At the DFT (LDA) level, La2MnFeO6 [R-3] shows a magnetic moment of 0.7 μB per atom.